Simulation summary

| Crystal | Space group | Case | Theory | Remark | Result |
|---|---|---|---|---|---|
| CuO (cupric oxide) | No. 131 | strained +1.5% in shear between [110] and [001] | MACE-MPA-0 (machine-learned potential) | - | lowest ω<sub>opt</sub>(Γ) (< 0 if imaginary) 141.6 1/cm |
| Na<sub>3</sub>FeO<sub>4</sub> (sodium ferrate(V)) | No. 31 | - | HSE03 | - | net magnetic moment μ 0.38 μB/atom |
| NiAg | No. 166 | - | EAM (force field) | - | Hill-averaged shear modulus G<sub>H</sub> 37.02 GPa; Young's modulus (Voigt–Reuss–Hill average) 101.2 GPa; stiffness matrix element C11 189.7 GPa; stiffness matrix element C12 100.7 GPa; stiffness matrix element C13 90.72 GPa; stiffness matrix element C33 200.2 GPa |
| ordered Ge<sub>0.5</sub>Si<sub>0.5</sub>O<sub>2</sub> | No. 5 | (001) plane strained biaxially by +1.5% | GGA-PBE | - | E(ε) − E(0) 1.071 meV/atom; direction-averaged in-plane stress σ<sub>ip</sub> (positive for tension) 1.024 GPa |
| VNb<sub>2</sub>CN<sub>2</sub> | No. 71 | - | MACE-MPA-0 (machine-learned potential) | - | Hill-averaged shear modulus G<sub>H</sub> 115.3 GPa; Young's modulus (Voigt–Reuss–Hill average) 299.3 GPa; Poisson's ratio ν<sub>H</sub> in the Hill approximation 0.297; longitudinal wave velocity of the polycrystalline aggregate 7.356 km/s; transverse sound velocity v<sub>t</sub> of the polycrystalline aggregate 3.950 km/s; Debye characteristic temperature from elastic data 602.3 K |
| tetragonal potassium hexabromostannate | - | - | HSE06@PBE | - | calculated direct gap E<sub>g</sub>,dir 2.575 eV |
| B2 YIr | Pm-3m | - | BLYP | - | bulk modulus 128 GPa |
| InGa<sub>2</sub>AlO<sub>6</sub> | No. 8 | uniaxially strained by -3% along [100] | SevenNet-l3i5 (machine-learned potential) | - | E(ε) − E(0) 4.279 meV/atom; uniaxial tensile stress (negative in compression) -3.925 GPa |
| Ta<sub>4</sub>Co<sub>2</sub>B | No. 227 | - | GGA-PBE | - | net magnetic moment μ 0.18 μB/atom |
| CoRu<sub>3</sub>Si<sub>8</sub> | No. 166 | fixed CoNi<sub>3</sub>Si<sub>8</sub> cell | GGA-PBE | - | nearest-neighbor distance averaged over all atoms 2.311 angstrom; mean Ru-site bond distance (CN = 8) 2.369 angstrom |
| HfMoWTiO<sub>8</sub> | No. 47 | (100) plane strained biaxially by +2% | GGA-PBE | - | mean atomic volume 12.0 Å^3/atom |
| hexagonal InVP₂Br₂ | P-6m2 | under biaxial strain of -0.5% in the (0001) plane | PBE+D3(BJ) | - | lattice strain perpendicular to the (0001) planes 0.119 % |
| Hf<sub>4</sub>S<sub>3</sub>SeTe<sub>4</sub> | No. 156 | - | rev-vdW-DF2 | - | heat of formation -1.21 eV/atom |
| GaAlAsBi | No. 160 | +1% biaxial strain parallel to (11-20), zero out-of-plane strain | GGA-PBE | - | nearest-neighbor distance averaged over all atoms 2.583 angstrom; minimum distance from Al to its nearest neighbors 2.500 angstrom; first-shell Al bond distance (max.) 2.725 angstrom |
| Ti<sub>2</sub>CrMoAl<sub>12</sub> | No. 123 | - | GGA-PBEsol | - | net magnetic moment μ 0.10 μB/atom |
| MnFe<sub>3</sub> | No. 187 | - | GGA-PBEsol | doubtful | total energy with respect to the Cmmm structure -79.29 meV/atom |